First-principles data

wurtzite AlN (P63mc), Ta on Al's site, charge 0, spin 1, about C3v symmetry, nucleus: Al with 4 N at 1.86 to 1.90 Å, 3.19 Å from the atom with the most spin, mean of 6 alike / hybrid DFT (HSE06) (remark: the isotropic part lacks core polarization) / aluminum-27 A-tensor principal value closest to zero: 8.07 MHz / intermediate-magnitude principal value of the ²⁷Al hyperfine tensor: 9.02 MHz / largest-magnitude principal component of A(²⁷Al): 10.8 MHz